First-principles data

Calculations on gold aluminum sulfide (AuAlS₂) in #122 with r²SCAN yield an electron effective mass m* of 0.19 m_0. With PBEsol, we obtain for lead gallium aluminum oxide (PbGaAlO₄) in #125 (remark: doubtful) an electron effective mass m* of 0.68 m_0. Calculations on Li₅NaTePo₂ in #44 with PBEsol yield an electron effective mass m* of 0.18 m_0. Calculations on TaCsTeO₆ in #149 with AM05 yield an electron effective mass m* of 0.65 m_0. With WC, we obtain for TlGa3Al2P6 in P3m1 an electron effective mass m* of 0.17 m_0. Calculations on zirconium tin telluride (ZrSnTe₄) in #82 with r²SCAN yield an electron effective mass m* of 0.62 m_0. Calculations on SnCdAgNaS₄ in #82 with BLYP yield an electron effective mass m* of 0.18 m_0. Calculations on Ag2AuTlTiTe4 in P-42m with PBEsol yield an electron effective mass m* of 1.09 m_0.